Simulation summary

SrAs2S4 (No. 1) / HSE06 / calculated minimum vertical gap between the valence and conduction bands 2.23 eV / calculated fundamental gap including spin–orbit effects 2.12 eV
perovskite-type LuRh3B / r2SCAN+rVV10 / shear modulus G 104 GPa / Young's modulus of elasticity 268 GPa
BaAl2O(BO3)2 (R32) / DD-r2SCANH with spin-orbit coupling / DD-r²SCANH Eg(min. direct) − Eg(fundamental) 0.03 eV
YTiNi (No. 129), antimony at an interstitial site (Sb_{i}) / r²SCAN / change in total cell magnetisation on addition of one antimony atom 0.00 μB